Calculated properties

trigonal MoWTa$_2$S$_8$ (P3m1), vanadium-on-Ta substitution (site 1 of 2), substituted fraction x = 1/6 | r2SCAN+rVV10 (remark: doubtful: the cells may be in different spin or electronic states, so their differences needn't come from the stated change) | energy of substitution: 0.12 eV
tetragonal V$_2$CsS$_2$O (P4/mmm), Fe-on-vanadium substitution, substituted fraction x = 1/8 | GGA-PBEsol | N(E) within ~0.4 eV of E$_F$: 0.430 states/eV per atom | spin polarization near the Fermi level: -24.13 % | net μ$_{spin}$ per cell: 0.865 μ_B | highest spin moment of any atom: 2.845 μ_B
rhombohedral Mo$_2$W$_2$Ta (R$\bar{3}$m), (0001) surface, 4.6 Å thick film | PET-OMAD-S (machine-learned potential) | surface energy σ: 3.17 J m⁻²
cubic AuHf$_4$S$_8$ (F$\bar{4}$3m), (001) surface, 15.6 Å thick film | r²SCAN (remark: doubtful: it includes the strain energy of another functional's geometry) | surface energy σ: 0.44 J m⁻²
AlB2-type ZrB2 (P6/mmm), Gd substituting for Zr, 1 in 8 | r²SCAN | N(E) within ~0.4 eV of E$_F$: 0.106 states/eV per atom | spin polarization near the Fermi level: -4.65 % | net μ$_{spin}$ per cell: 7.087 μ_B | highest spin moment of any atom: 6.784 μ_B
tetragonal CoB (I4$_1$/amd), (110) surface, 6.2 Å thick film | SOGGA (remark: doubtful: it includes the strain energy of another functional's geometry) | surface energy σ: 2.71 J m⁻²
monoclinic Cu$_7$GaPt$_8$ (C2/m), middle dopant pair | GGA-PBEsol (remark: doubtful: the cell, or its vacuum, may be too small for this result) | pair association energy (negative favors association): 0.022 eV
monoclinic CrTi$_4$CN$_4$ (C2/m), neutral N vacancy defect (next to 2 Cr and 4 Ti), calculated in a cell of 30 atoms | PBEsol+DMFT (remark: not the ground state) | largest long-lived d-shell local moment in the paramagnetic state: 1.878 μ_B | instantaneous d-shell moment (maximum over sites): 2.417 μ_B
VIrCuGa, (110) film, about 10 Å thick | GGA-PBEsol | a-axis lattice constant: 4.207 Å | unit-cell parameter b: 5.950 Å | ⟨d$_{NN}$⟩: 2.494 Å | vertical height h between the lowest and highest atoms: 8.689 Å
orthorhombic Rh$_5$PtNb$_2$ (Fmm2), closely spaced impurity pair | PET-OMat-S (machine-learned potential) | pair association energy (negative favors association): 0.049 eV
AuPdSrAs$_2$, (100) film, thickness t ≈ 9 Å (ordered-cell indices), Cu substitution at the outermost Au sites | HSE | calculated electronic band gap: 0.00 eV
Sr2AsCl (R-3m), neutral Li interstitial, 28-atom cell | r²SCAN | largest displacement of a host atom: 0.275 Å